Computed values

Formula  Space group  Case  Functional  Remark  Result
t-HfO2 (space group P42/nmc) with 12.5% Ce placed in adjacent cation planes in turn, the planes perpendicular to b of the polar phase  -  stress-free, Hf28Ce4O64 cell  r²SCAN+rVV10  -  Q_Bader(Ce), mean 2.42 e; Q_Bader(Hf), mean 2.74 e; Q_Bader(O), mean -1.35 e
N at the Σ5 (310)[001] symmetric tilt boundary in body-centred cubic Mo  -  interstitial, 3.19 solute atoms per nm²  r²SCAN + Landauer transport  this method missed its lab check on pure metals' clean boundaries  solute contribution to the specific grain boundary resistance 0.331 fΩ m²; specific resistance 0.997 fΩ m²; mean electron reflectance 55.0 %; Landauer conductance divided by cross-sectional area 0.5520 ×10¹⁵ S/m²
a 4-atom Cu cluster on Ru(0001)  -  lowest form found, unreacted with the surface  r²SCAN+rVV10  this method missed its lab check; the program warned about an electronic state  average adatom–adatom binding energy per atom of the cluster, isolated-adatom reference (positive = attractive) 0.25 eV; dissociation energy for loss of one atom as an isolated adatom 0.36 eV
P2O5-SiO2 glass with an atomic ratio Si:P of 8:1 (model composition Si32P4O74)  -  reaction P=O + H2O → P(OH)-OH of one molecule with one P=O bond, at one 1.45 Å bond picked for a low transition state, with the attacked P bonded to 4 O, and the double bond's O to 1 P, at the transition state  r²SCAN+rVV10  the glass is a bond-switching model  net atomic charge on the attacked P (Bader) 3.72 e; Bader charge on the O atom of the double bond -1.42 e; Bader charge on the O atom of the molecule -1.29 e; atoms-in-molecules (AIM) net charge of the transferred hydrogen 0.63 e
alpha-quartz SiO2  P3221, No. 154  substitutional magnesium impurity at the silicon site complexed with a substitutional phosphorus impurity at the silicon site (MgSi–PSi), charge 0, spin 1/2, about C1 symmetry, nucleus: Mg with 4 O at 1.83 to 1.99 Å, part of the defect, 1.99 Å from the atom with the most spin  DD-PBE0 on HSE06 geometries  HSE06, which gave the structure, may spread the hole too far; the isotropic part lacks core polarization  ²⁵Mg isotropic hyperfine coupling constant 2.89 MHz; dipolar hyperfine constant b(²⁵Mg) with A∥ = a + 2b -0.29 MHz
amorphous InGaZnO4 of low density (5.53 g/cm³)  -  In atom (bonded to 6 O at 2.09 to 2.49 Å), defect-free, quenched sample 1  HSE06 on r²SCAN geometries  such values missed their lab check, which had only other elements; a learned potential made the glass  C_Q(¹¹⁵In) -254 MHz
gaseous GeHMe3⁺  -  doublet, cation of: trimethylgermane  ωB97X-D3(BJ)  -  widest C–Ge–H angle 118 °
Ir  Fm-3m  interstitial N at the intrinsic stacking fault on (111)  r2SCAN  -  nitrogen Bader net charge at the most energetically favourable site within the fault -0.93 e; nearest-neighbor distance of N at the most stable fault site 1.912 Å; Q_Bader(N), far from the fault -0.93 e; N nearest-neighbour distance far from the fault plane 1.901 Å; relaxation volume far from the fault 10.6 Å³
SrTl  Pm-3m, No. 221  r2SCAN structure  HSE06 + Boltzmann transport with a constant mean free path  not checked against measurements  orbital MR (B ⊥ I, Bλ = 100 T nm, three-axis average) 1.4 %; orbital MR (B ⊥ I, Bλ = 1000 T nm, three-axis average) 29 %; orbital LMR at B × MFP = 100 T nm (mean of three axes) 0.47 %; orbital LMR at B × MFP = 1000 T nm (mean of three axes) 5.0 %
w-AlN  -  substitutional carbon impurity at the nitrogen site complexed with a nitrogen monovacancy (CN–VN), charge +1, spin 1/2, about Cs symmetry, nucleus: Al with 3 N at 1.83 to 1.85 Å, with the most spin, mean of 2 alike  PBEsol on HSE06 geometries  the isotropic part lacks core polarization  ²⁷Al isotropic hyperfine coupling constant 63.3 MHz; ²⁷Al anisotropic hyperfine constant b (A∥ = a + 2b) 11.7 MHz
amorphous Ga-Zn oxide (Ga:Zn = 1:5)  -  Ga atom (neighbours O at 1.82, 1.84, 1.88 and 1.89 Å; nearest metal Zn at 3.05 Å; 2.28 Å from the defect) at interstitial H (charge +1; as a hydroxyl; nearest metals Ga at 2.3 Å, Zn at 2.6 Å, Ga at 2.7 Å, Zn at 2.9 Å and Zn at 3.1 Å)  HSE06 on r²SCAN geometries  such values missed their lab check; a learned potential made the glass  gallium-71 quadrupolar coupling C_Q 18.3 MHz; electric-field-gradient (EFG) asymmetry η 0.43
β-phase Si3N4 (0001) surface functionalized with NH2 at 6.0 groups/nm² and NH at 6.0 groups/nm²  -  etch step (*N)2(*NH)SiF + HF(g) → (*N)2SiF2···*NH2 (HF adding across the Si-N back bond (to *NH); biaxially strained by +2%), 1.56 nm² cell  HSE06-D3(BJ)//r²SCAN+rVV10 with a CCSD(T) cluster correction  r2SCAN+rVV10 missed its lab check on barriers  activation barrier relative to the adsorbed reactants 1.22 eV; ΔE‡ measured from the separated reactants 0.78 eV; reverse barrier 0.51 eV
acac ligand detachment from Rh(acac)3* to give Rh(acac)2* + acac* on Rh(111) with H preadsorbed at 5.1 × 10¹⁴ atoms/cm²  -  1.57 nm² cell, acac: acetylacetonate  harmonic transition-state theory on rev-vdW-DF2  this method missed its lab check on clean surfaces' barriers; DFT didn't follow the whole path; may be too fast, as any rise to the separated fragments isn't counted  log10 of the forward rate coefficient in s⁻¹ at 200 °C 3.2; log10 of the forward rate coefficient in s⁻¹ at 300 °C 5.0; log10 of the forward rate coefficient in s⁻¹ at 400 °C 6.3
SiF overlayer on W(110)  -  1.14 nm² cell  rev-vdW-DF2  -  coverage-dependent average formation energy per adsorbate, θ = 12.3 nm⁻², relative to HF, SiH4 and H2 in the gas phase -2.27 eV
OsSi  Pm-3m, No. 221  r2SCAN structure  r²SCAN + Boltzmann transport with a constant mean free path  not checked against measurements  orbital MR (B ⊥ I, Bλ = 100 T nm, three-axis average) 2.5 %; orbital MR (B ⊥ I, Bλ = 1000 T nm, three-axis average) 51 %; orbital LMR at B × MFP = 100 T nm (mean of three axes) 1.4 %; orbital LMR at B × MFP = 1000 T nm (mean of three axes) 19 %
CH2NH(ads) on the mixed Mo–Si termination of tetragonal MoSi2(110)  -  -  RPBE//rev-vdW-DF2  the same calculation in rev-vdW-DF2 missed its lab check  E_ads (negative if bound) -1.24 eV; formation energy relative to CH4(g), NH3(g) and H2(g) 1.22 eV
O interstitial in 5:1:6 (In:Ga:Zn) amorphous In-Ga-Zn oxide  -  mean over sites  HISS  a learned potential made the glass; not checked against measurements, and a related check on crystals missed  Ec − ε(0/2-) 1.11 eV; ε(0/2-) − Ev 1.94 eV
hydroxylated monoclinic HfO2(-111), with 2.3 terminal OH and 2.3 bridging OH per nm²  -  band of the bend of OH bonded to Hf (one mode per cell) at the reacting site before the step O-H* + HfBr4 → O-HfBr3* + HBr, 1.3 nm² cell  r²SCAN+rVV10  not checked against measurements  IR intensity per cell with the field normal to the surface 27 km/mol
a-SiOC (9 at.% C, H-free, Si42C10O64 supercell)  -  reaction Si-O + H2 → Si-H + H-O of one molecule with one Si-O bond, at one 1.61 Å bond picked as typical, with the attacked Si bonded to 4 O, and the leaving O to 2 Si at an angle of 121° to the bond  r²SCAN+rVV10  not checked against measurements; the glass is a bond-switching model  energy of the pre-reaction complex relative to the gas-phase molecule and the bare glass -0.13 eV
a-SiOCN (11 at.% H, Si40O40N18C10H14 supercell)  -  reaction Si-C + HF → Si-F + H-C of one molecule with one Si-C bond, lowest found in a search over such bonds  r²SCAN on r²SCAN+rVV10 geometries  the same calculation in r2SCAN+rVV10 missed its lab check on reaction energies; the glass is a bond-switching model  ΔrE relative to the infinitely separated molecule and glass, negative if exoergic -3.43 eV
Co lattice diffusion in bcc Nb  -  -  PBEsol  the same calculation in r2SCAN missed its lab check  migration barrier of the Co interstitial or interstitialcy 0.05 eV
fluorite-type CoSi2  Fm-3m  Re on Co's site next to a vacancy of Co, in the lowest form on its migration path  r2SCAN  not checked against measurements  V_rel 3.6 Å³
BP  F-43m  Cd on B's site at the coherent twin boundary on (111), a rotation twin, charge -1, relative to its site in the bulk on the polar fault's lower-energy side  PBEsol on rescaled r²SCAN geometries (VASP)  not checked against measurements; uncertain by about 0.005 eV from the potential step across the fault  E_site (hexagonal stacking, 1.0 Å from the fault midplane toward the anion face) -0.191 eV; site energy at 1.6 Å from the fault center toward the cation face (cubic stacking) -0.174 eV
gas-phase reaction InCl2(NEtMe) → InHCl2 + MeN=CHMe  -  -  PBE0-D3(BJ)  not checked against measurements  ΔH‡_298K for a single step 144.2 kJ/mol; molar entropy of activation for one step at 298 K and 1 bar -8 J/(mol K)
CH2CH(ads) → C2H2(ads) + H(ads) on ε-TaN(10-11) (N termination)  -  -  harmonic transition-state theory on optB88-vdW//rev-vdW-DF2  the same calculation in rev-vdW-DF2 missed its lab check on barriers; the barrier may be too low, as DFT didn't follow the whole path  log10 of the forward rate coefficient in s⁻¹ at 200 °C 10.5; log10 of the forward rate coefficient in s⁻¹ at 300 °C 11.0; log10 of the forward rate coefficient in s⁻¹ at 400 °C 11.4; 300 °C reverse rate constant per site at unit coverages, log10(k/s⁻¹) 2.3
Σ5 (210)[001] symmetric tilt grain boundary in CsCl-type RhAl  -  -  PBEsol  not checked against measurements  separation work 3.28 J m-2
the gas-phase reaction Al(C2H5)2Cp → AlH(C2H5)Cp + C2H4  -  -  transition-state theory on r²SCAN-D4//PBE0-D3(BJ) with Lindemann falloff  the same calculation in ωB97M-V missed its lab check on main-group rates  log₁₀ of the unimolecular rate constant k_uni (s⁻¹) at 300 °C in 100 Pa of N2 -0.4
gas-phase dissociative electron attachment e⁻ + GaBr3(SMe2) → GaBr3⁻ + Me2S  -  -  B2GP-PLYP-D3(BJ)//ωB97X-D3(BJ)  not checked against measurements  thermodynamic energy threshold E_thr at 0 K -0.79 eV
N on O's site in amorphous In-Ga oxide (In:Ga = 3:1)  -  at an O site originally bonded to Ga at 1.85 Å, In at 2.17 Å, In at 2.31 Å, In at 2.32 Å  DD-PBE0  a learned potential made the glass; not checked against measurements, and a related check on crystals missed; one site in one model; includes a lasting rearrangement of the glass  Ec − ε(1+/1-) 0.94 eV; ε(1+/1-) − Ev 2.04 eV
ordered Hf0.5Zr0.5O2  Pc, No. 7  hafnium monovacancy complexed with an oxygen monovacancy (VHf–VO), polar orthorhombic phase, Hf and Zr in alternate (001) planes, charge -1, spin 1/2, on the O site with 2 Hf and 1 Zr at a mean 2.11 Å, about C1 symmetry, nucleus: Zr with 7 O at 2.10 to 2.25 Å, 2.1 Å from the atom with the most spin  HSE06  this charge is never the stable one  quadrupole interaction constant eQV_zz/h for zirconium-91 -28.8 MHz; EFG asymmetry (Vxx − Vyy)/Vzz 0.24; spin-up minus spin-down electron count in the atom's Voronoi cell -0.007 electrons; s-projected spin magnetization within the atom's PAW sphere -0.002 electrons; d-orbital spin population in the atom's PAW sphere -0.007 electrons
interstitial O atom in a symmetric Pt(111)/amorphous SiO2/Pt(111) structure  -  2.0 Å from the electrode's outer plane at interface 1, 9.9×10¹³ per cm²  PBEsol  one site in one model  electrons donated by the defect to the electrode (Bader) -0.84; QTAIM atomic charge of O -1.22 e
non-crystalline In–Ga–Zn oxide with [In]:[Ga]:[Zn] = 1:1:2  -  O atom (bonded to 1 In, 2 Ga and 1 Zn; 3.08 Å from the defect) at an O vacancy holding one H (charge +1; as H on metal; the missing O was bonded to 1 In and 2 Zn; nearest metals Zn at 1.8 Å, In at 2.0 Å, Zn at 2.8 Å, Zn at 2.9 Å and Zn at 3.0 Å)  r2SCAN  not checked against measurements; a learned potential made the glass; without the cell's charged background, about 0.2 eV higher per unit of positive charge; with the core hole its sign may differ  initial-state O 1s binding energy relative to the average for oxygen in the defect-free film 0.20 eV; initial-state oxygen 1s core-electron binding energy minus that of the same atom without the defect -0.14 eV